Computed values

monoclinic HfO2 (P21/c), Y atom occupying a Hf lattice site paired with a Cu interstitial, charge +2, atom: O with 1 Cu at 1.82 Å, 2 Hf at 2.18 to 2.19 Å and 1 Y at 2.33 Å, 1.8 Å from the defect; r²SCAN ΔSCF (remark: such values missed their lab check; less sure, as charge may have moved towards the hole); core-level O 1s binding-energy shift (relative to the same site in the perfect crystal): 1.09 eV; core-level O 1s binding-energy shift (relative to the mean over O's sites in the perfect crystal): 0.85 eV; final-state (screening) part of the O 1s shift (relative to the same site in the perfect crystal): -0.54 eV
Mo(CH2CHCHCH2)2 + NH3 → MoH(CH2CHCHCH2)2(NH2) (gas phase, oxidative addition); PBE0-D3(BJ)//ωB97X-D3(BJ) (remark: the same calculation in ωB97M-V missed its lab check on activation energies); activation enthalpy at 298 K (from separated reactants, singlet path): 13.0 kJ/mol
Al vacancy close to the Al0.25Ga0.75N(0001)/Al2O3 interface, interface 1: Ga-polar Al0.25Ga0.75N(0001) against Al2O3, site 0.8 Å into Al0.25Ga0.75N with 3 N and 1 O neighbours; HSE06 (remark: one site in one model); net spin moment (charge state +2): 1 μB; shortest distance across the vacancy, N-N (charge state +2): 1.18 Å; largest Hirshfeld spin of one atom, on N (charge state +2): 0.59 μB
indium zinc oxide (amorphous, 2 In per 1 Zn), O atom (neighbours Zn at 1.98 Å (which has 4 O), In at 2.16 Å (6 O), In at 2.19 Å (6 O), In at 2.30 Å (6 O)), defect-free, melt-quenched sample 6; r²SCAN ΔSCF (remark: not checked against measurements; a learned potential made the glass); core-level O 1s binding-energy shift (relative to its element's mean in the defect-free film): -0.07 eV
c-BN, C atom occupying a B lattice site paired with a B monovacancy, charge -1, spin 1/2, about Cs symmetry, nucleus: B with 4 N at 1.48 to 1.60 Å, 3.05 Å from the atom with the most spin, mean of 2 alike; HSE06 (remark: in a test radical the isotropic part was over 25% off the all-electron value); isotropic ¹¹B hyperfine coupling a: -3.15 MHz; axial ¹¹B hyperfine coupling b (A∥ = a + 2b): 0.67 MHz
O dangling bond (backed by one Si) near the interface of amorphous SiO2 on monolayer MoS2, at a depth of 1.1 Å in amorphous SiO2 from interface 1; r²SCAN+rVV10 (remark: one site in one model; shallow levels aren't counted; a charge that is stable in HSE06 wasn't tried in r2SCAN); stable charge across the gap of monolayer MoS2: -1 e
Hf_Si near the o-Hf0.5Zr0.5O2(100)/a-SiO2 interface, at a depth of 2.1 Å in amorphous SiO2 from interface 2, 4-fold coordinated by O; HSE06 (remark: one site in one model; a metastable level; includes a wider rearrangement of the stack; involves a charge at which the stack's own anions bond to each other; not converged with the cell's size; its depth differs with its charge; this method missed its lab check); transition level above valence band of amorphous SiO2 (+3/+2): 1.76 eV; transition level below conduction band of amorphous SiO2 (+3/+2): 5.71 eV; transition level above valence band of orthorhombic Hf0.5Zr0.5O2 (+2/+1): 1.85 eV; transition level below conduction band of orthorhombic Hf0.5Zr0.5O2 (+2/+1): 3.72 eV; transition level above valence band of amorphous SiO2 (+2/+1): 2.35 eV; transition level below conduction band of amorphous SiO2 (+2/+1): 5.12 eV
product-side complex on the gas-phase ligand-exchange pathway from HfI4 + Ga(CH3)3 to Hf(CH3)I3 + Ga(CH3)2I, spin multiplicity 1; PBE0-D3(BJ)//ωB97X-D3(BJ) (remark: not checked against measurements); enthalpy at 298 K relative to the separated reactants: -53.1 kJ/mol
single Co adatom on a single pseudomorphic layer of Ru on Mo(110); transition-state theory on RPBE (remark: not checked against measurements; the adatom is partly embedded, or the surface buckles under it; probably depends on the cell's size; the added element's arrangement is assumed; the prefactor is assumed, and may be tenfold off); rate per path of exchange with a surface atom (25 °C): 2000 s⁻¹; rate per path of exchange with a surface atom (100 °C): 210000 s⁻¹; rate per path of exchange with a surface atom (250 °C): 4.3e+07 s⁻¹; rate per path of exchange with a surface atom (400 °C): 8.8e+08 s⁻¹
Mg impurity at the Σ7 (321)[-111] symmetric tilt grain boundary of face-centered cubic Ir, areal solute density 1/0.83 nm⁻²; PBEsol (remark: only its sign in r2SCAN was checked against measurements); Rice-Wang change in the work of separation per solute atom (negative if embrittling) (solute left where the cleavage finds it): -0.26 eV
3R-MoS2, Rh atom occupying a Mo lattice site; r²SCAN+rVV10 with HSE06 band edges (remark: less sure for a partly filled d or f shell); transition level above valence band (+1/0): 0.35 eV; transition level below conduction band (+1/0): 1.08 eV; transition level above valence band (0/-1): 0.75 eV; transition level below conduction band (0/-1): 0.68 eV
GaAlAs2:Be (P-4m2, [Be] = 6.8×10²⁰ cm⁻³, 6.25% of Al sites), periodically doped ordered alloy, neutral impurities, r2SCAN cell parameters from before doping, excluding SOC; LAK on r²SCAN geometries (remark: the same calculation in HSE06 missed its lab check); calculated change in the band gap on doping (between the host-like band edges): -0.041 eV
the gas-phase insertion AlH(CH3)2 + GeH2 → Al(GeH3)(CH3)2; CCSD(T)//ωB97X-D3(BJ); reaction enthalpy at 298 K: -191.3 kJ/mol
the aqueous cleavage of the Si-Si bond of SiF-Si at a corner of a ten-atom cage cut from silicon and capped with H, as on a (111) face (a cluster model of silicon) by water (helped by NH3), 3 further explicit waters, etchant at 1 mol/L, associative path; ωB97M-V/C-PCM//B3LYP-D4 (remark: this method missed its lab check; no saddle was found, so a constrained structure stands in for it); Gibbs energy of the second transition state relative to the separated reactants (Si-Si breaks, 25 °C): 45.0 kJ/mol
(0001) face of hexagonal La2O3, initially bare, after each of 3.3 O per nm² is replaced by 2 Cl, reaction O(surface) + Cl2(g) → 2 Cl(surface) + 1/2 O2(g), surface area of 1.20 nm² per cell; HSE06//r²SCAN+rVV10 (remark: not checked against measurements; a rebuilt layer, which a real surface needn't reach); mean reaction energy (from zero up to this coverage): -2.44 eV
Hf0.5Zr0.5O2 (polar orthorhombic Pca2₁) doped with Ba on 3.12% of the cation sublattice and charge-balanced by vacancies on 1.56% of O sites, film orientation (001), biaxial strain +1%, one Zr16Hf15BaO63 SQS, switching path: uniform, via tetragonal; r²SCAN+rVV10 (remark: the tetragonal structure is distorted); mean travel of the anions relative to the cations: 0.499 Å; effective charge of an anion over its travel: -1.93 e
a 2-atom Ru cluster on bare monoclinic WO3(001), unreacted with the surface; HSE06+D3(BJ)//r²SCAN+rVV10 (remark: the same calculation in r2SCAN+rVV10 missed its lab check; an atom lies within the surface; may include a change of the surface itself); energy of the heaped or upright form less the flat-lying form: 0.56 eV
Si(100)-(2×1) with the dangling bond of each dimer atom saturated by H, band of the symmetric stretch of H bonded to two B (the lower in wavenumber of 2 such; one mode per cell) at the reacting site after the step Si-H* + B2H6 → Si-B2H5* + H2, in-plane cell area of 1.2 nm²; r²SCAN+rVV10 (remark: not checked against measurements; the product may have lower forms); infrared intensity (per cell, field normal to the surface): 0.2 km/mol
bare (111)-oriented platinum surface, surface Pt atom (bonded to 9 Pt, and to N of the adsorbate; 0.1 Å above the adsorbate-free surface's top heavy atom; one of 2 alike) beside the adsorbed product of the step NH3 → NH2* + H* (NH3 dissociates at a bond to H), adsorbed at an areal density of 0.94/nm²; r²SCAN ΔSCF on r²SCAN+rVV10 geometries (remark: the program warned about the relaxation's electronic state; the product may have lower forms); core-level Pt 4f7/2 binding energy (from the Fermi level, calibrated to one measured line): 71.39 eV; core-level Pt 4f7/2 binding-energy shift (relative to the substrate's own line): 0.32 eV; initial-state part of the Pt 4f7/2 shift (relative to the substrate's own line): 0.13 eV; final-state (screening) part of the Pt 4f7/2 shift (relative to the substrate's own line): 0.19 eV
AsH3 adsorbed on bare Si0.5Ge0.5(100), with buckled dimers (p(2×2)), coverage 0.82 per nm², reacted: split into AsH2 (on Si) and H (on Si), 1 As-H bond opened; RPBE-D3//r²SCAN+rVV10 (remark: the same calculation in r2SCAN+rVV10 missed its lab check; one random arrangement of the alloy; other products may be lower); reactive adsorption energy from the gas (negative if exothermic): -1.58 eV
Mo5Si3 (I4/mcm), W5Si3-type structure, in tension along [100], other stresses relaxed; r2SCAN; transverse strain (perpendicular to the load and to [010], at 15% tensile strain): -3.2 %; transverse strain (perpendicular to the load and to [010], at 17.5% tensile strain): -3.6 %; transverse strain (perpendicular to the load and to [010], at 20% tensile strain): -4.0 %; transverse strain (perpendicular to the load and to [010], at 22.5% tensile strain): -4.3 %
silicon oxycarbide (amorphous, 9 at% C, 0 at% H, model formula Si42C10O64), reaction Si-C + HCl → Si-Cl + H-C of one molecule with one Si-C bond, scission of one typical 1.89 Å bond, first shell of attacked Si: 2 O + 2 C, of departing C: 4 Si, Si–C–Si angles involving this bond 82°, 112° and 120°; r²SCAN on r²SCAN+rVV10 geometries (remark: barely checked against measurements; the glass is a bond-switching model; probably about 0.2 eV too low, to judge by coupled cluster on molecules); transition-state energy (relative to the free gas and the empty glass): 3.07 eV; activation barrier (from the molecule's lowest state beside the bond): 3.26 eV
ZrO2 (polar orthorhombic Pca2₁) doped with Sr on 6.25% of the cation sublattice and charge-balanced by vacancies on 3.12% of O sites, in-plane lattice fixed to the polar phase's (001) plane at -2% biaxial strain, most stable orientation of this phase, one Zr30Sr2O62 special quasirandom structure; LDA (remark: not checked against measurements); shortest edge of the pseudocubic cell: 4.921 Å; middle edge of the pseudocubic cell: 5.129 Å; longest edge of the pseudocubic cell: 5.261 Å
gallium zinc oxide (amorphous, 1 Ga per 2 Zn), O atom (bonded to 1 Ga and 3 Zn; 2.56 Å from the defect) at an O vacancy holding two H (charge +2; as one H on metal and a hydroxyl; the missing O was bonded to 1 Ga and 3 Zn; nearest metals Ga at 1.7 Å, Zn at 2.3 Å, Zn at 2.8 Å, Zn at 3.0 Å and Zn at 3.4 Å); r2SCAN (remark: not checked against measurements; a learned potential made the glass; without the cell's charged background, about 0.2 eV higher per unit of positive charge; with the core hole its sign may differ); initial-state O 1s binding-energy shift (relative to its element's mean in the defect-free film): 0.28 eV; initial-state O 1s binding-energy shift (relative to the same atom without the defect): 0.49 eV
aluminum (100) surface, bare before adsorption, with 12.6 × 10¹⁴ I atoms/cm² adsorbed, removal of one surface atom as AlI(g), surface area of 1.27 nm² per cell; RPBE//r²SCAN+rVV10 (remark: not checked against measurements; a lower structure may exist; a rebuilt layer, which a real surface needn't reach; an upper bound; its electronic state is in doubt; may include the layer's own relaxation); removal energy (at the easiest site found, with any ligands taken from the surface): -0.56 eV
Rh_Si in TiSi(210) (Si/Ti-terminated, site depth 0.7 Å), b < c < a setting; r²SCAN+rVV10 on rescaled rev-vdW-DF2 geometries (remark: the same calculation in rev-vdW-DF2 missed its lab check on pure metals); substitution energy (Rh taken from solid Rh, Si returned to solid Si): 0.79 eV; segregation energy (from the like site 5.0 Å deep, negative if this site is favored): -0.20 eV
indium zinc oxide (amorphous, 1 In per 3 Zn), O atom (bonded to 1 In and 3 Zn; 2.91 Å from the defect) at an O vacancy with one H 2.5 Å away (charge -1; as H on metal; the missing O was bonded to 1 In and 3 Zn; the metals nearest to the vacant site are Zn at 1.5 Å, Zn at 1.7 Å, In at 2.1 Å, Zn at 2.1 Å and Zn at 3.1 Å); r2SCAN (remark: not checked against measurements; a learned potential made the glass; it may ionize in a larger cell; metals trap two of the electrons, and in HSE06 such forms are almost never as stable as charge +1; without the cell's charged background, about 0.2 eV higher per unit of positive charge; with the core hole its sign may differ); initial-state O 1s binding-energy shift (relative to its element's mean in the defect-free film): -0.04 eV; initial-state O 1s binding-energy shift (relative to the same atom without the defect): 0.08 eV
otherwise adsorbate-free Ge(001)-(2×1), reaction CH2* → CH* + H* (decomposition of an adsorbed fragment; the group's H moves to a surface Ge atom that is bonded to its site) bridging neighbouring atoms of two dimers in one row (Ge and Ge), A = 2.56 nm² per surface cell; r²SCAN+rVV10 (remark: other bonds change too; the surface rearranged as it relaxed); length of the new H-Ge bond in the product: 1.54 Å
4H-SiC (P63mc), Al on Si's site next to a vacancy of C, 4H polytype, charge -1, on the C site with 4 Si at 1.88 to 1.90 Å and the Si site with 4 C at 1.88 to 1.89 Å; r2SCAN (remark: the ground state's spin is unsure; the vacancy's electrons may be shared out unevenly); Bader charge of Si (mean over 4 atoms 3.2 Å from the defect's centre): 2.74 e; Bader charge of C (mean over 2 atoms 3.6 Å from the defect's centre): -2.73 e; Bader charge of C (one atom 3.8 Å from the defect's centre): -2.72 e
CoSi2(111) without adsorbates, its outer trilayer consisting of one Co plane between two Si planes, surface Si atom (bonded to Co, and to O and 2 Cl of the adsorbate; 1.2 Å above the adsorbate-free surface's top heavy atom) beside reacted WOCl4 (split into Cl2OW (on Co and Si), Cl (on Si) and Cl (on Co and Si)), adsorbed at an areal density of 0.91/nm²; r²SCAN on r²SCAN+rVV10 geometries (remark: other products may be lower); Bader charge of Si (ground state): 2.00 e; Bader charge of Si (with the core hole, counting its charge): 1.46 e
amorphous GeS2 network, one Kr atom, at the bottleneck in one periodic cell, closest contact 3.29 Å between Kr of the gas and S of the glass, opening centred 1.85 Å from the nearest atom of the undisturbed structure; PBE0-D3(BJ) on r²SCAN+rVV10 geometries (remark: not checked against measurements; a learned potential made the glass); barrier to permeation (highest point of the easiest path through the glass, relative to the free gas): 0.46 eV; barrier to diffusion (highest point of the easiest path through the glass, relative to the lowest site): 0.59 eV
indium gallium oxide (amorphous, 3 In per 1 Ga), O atom (bonded to 2 In and 1 Ga at 1.82 to 2.23 Å), defect-free, melt-quenched sample 8; r2SCAN (remark: such values missed their lab check; a learned potential made the glass); quadrupole coupling C_Q of ¹⁷O: 5.31 MHz; field-gradient asymmetry η: 0.43